Computed values

| Compound | System | Method | Remark | Result |
|---|---|---|---|---|
| cyclo[CCHCHCHCHCH] adsorbed on Rh(211) | - | r2SCAN+rVV10//rev-vdW-DF2 | the same calculation in rev-vdW-DF2 missed its lab check; the slab's lower magnetic state isn't used | formation energy (against CH4(g) and H2(g)) 5.06 eV |
| the reaction CH3CH2CH2* → CH3CH2CH* + H* on Al-terminated θ-CuAl2(001) | - | rev-vdW-DF2 | - | C-H distance in the transition state (breaking bond) 1.78 Å; magnitude of the transition state's imaginary frequency (rigid slab) 1000 cm-1; net Bader charge on the adsorbate in the transition state -1.40 e; zero-point correction to the forward barrier -0.18 eV |
| InGaZnO4 in the R3m structure with 11.1% Si occupancy of the Zn positions (dopant density 1.4×10²¹ cm⁻³) | host crystal with unmixed Ga and Zn layers at its undoped r2SCAN lattice constants, regularly spaced neutral dopants, without spin-orbit effects | LAK on r2SCAN geometries | not checked against measurements | Fermi level above the conduction band edge 1.834 eV |
| wurtzite-structure AlN with 33.3% of its cation sites occupied by Lu | (0001) epitaxial film, +1% biaxial strain, alloy modeled by one Al32Lu16N48 SQS | PBEsol | the same calculation in r2SCAN+rVV10 missed its lab check | optical permittivity perpendicular to c 5.49; optical permittivity along c 5.74 |
| amorphous SiO2 after drying, with 1.4 free OH/nm² and exposed, strained Si centers | O atom (in C5HF6O2; bonded to C, and to Si of the surface) of reacted hexafluoroacetylacetone (enol) (split into C5HF6O2 (on Si) and H (on O)), adsorbed at a surface density of 0.69 × 10¹⁴ per cm² | HSE06 ΔSCF on r2SCAN+rVV10 geometries | not checked against measurements; one small patch, and a learned potential made the glass; the surface is metastable, as it has a lower form; other products may be lower | core-level O 1s binding-energy shift (relative to O bonded to C in gaseous Hhfac) 0.48 eV |
| O atom elimination from ReO3(NH2) upon gas-phase electron capture to leave the ReO2(NH2)⁻ anion | - | r2SCAN-D4//ωB97X-D3(BJ) | not checked against measurements | thermochemical threshold energy at 0 K 4.82 eV |
| substitutional N at the O site in a-InGaZnO with In:Ga:Zn = 3:1:2 | O site originally coordinated by three In atoms at 2.08, 2.09 and 2.12 Å | HISS | a learned potential made the glass; not checked against measurements, and a related check on crystals missed; a single hole may be bound too weakly; one site in one model | transition level below conduction band (+1/0) 1.63 eV; transition level below conduction band (0/-1) 0.41 eV; transition level above valence band (+1/0) 1.41 eV; transition level above valence band (0/-1) 2.64 eV |
| gas-phase reaction between Ti(CH3)Cl3 and SiH2 yielding the insertion product Ti(SiH2CH3)Cl3 | - | PBE0-D3(BJ)//ωB97X-D3(BJ) | the same calculation in ωB97M-V missed its lab check on activation energies | activation enthalpy at 298 K (from separated reactants, singlet path) -11.1 kJ/mol |
| C at the coincidence interface of Cu(001) with TiN(001) | one solute atom per 0.83 nm², matched at 13:9 surface cells, rotated by 33.7°, TiN strained by 1.5% and 1.5% | PBEsol | not checked against measurements; an idealized interface, with no sites tried inside the TiN | segregation energy from an interstitial site in bulk Cu (negative if bound) (most stable site) -1.26 eV |
| Si–O bond cleavage in Si(OSiH3)(OH)2-OH (a cluster model of SiO2) by HF2⁻ in aqueous solution | 3 extra explicit H2O, [etchant] = 1 M, associative pathway | B3LYP-D4/C-PCM | this method missed its lab check | Gibbs energy rise at 25 °C (between the two points that set ωB97M-V's barrier) 52.9 kJ/mol |
| clean (100) surface of TiN | reaction MoCp2H2 → MoH2(C5H5)* + C5H5* (MoCp2H2 = bis(cyclopentadienyl)dihydridomolybdenum) at a full inhibitor layer of acetylacetone (enol) (bound by Hacac → C5H7O2* + ½ H2; 3.4 per nm²), less one molecule per cell,, 10 Pa gas pressure, 1.78 nm² cell | transition-state theory on r2SCAN+rVV10 | not checked against measurements; a structure isn't fully relaxed; from a constrained structure, not a true saddle; its electronic state is in doubt; the final products' energy is unknown; with estimated vibrations | log10 of the net rate per site in s⁻¹, ignoring competing reactions (150 °C) -40.2; log10 of the net rate per site in s⁻¹, ignoring competing reactions (250 °C) -32.7; log10 of the net rate per site in s⁻¹, ignoring competing reactions (350 °C) -27.6 |
| indium-doped tetragonal ZrO2 (space group P42/nmc) with In on 6.25% of its cation sites and compensating vacancies on 1.56% of its O sites | no applied stress, one SQS realization with cell contents Zr30In2O63 | HSE06 on r2SCAN+rVV10 geometries | not checked against measurements | calculated band gap (counting any defect levels) 5.23 eV |